[a hydrogen-like model (on r²SCAN's band mass)] CaGeO3 perovskite (Pnma), F on O's site (remark: a hydrogen-like estimate): donor level below the CBM = 0.02 eV, distance of the deepest charge transition level from the closer band edge = 0.02 eV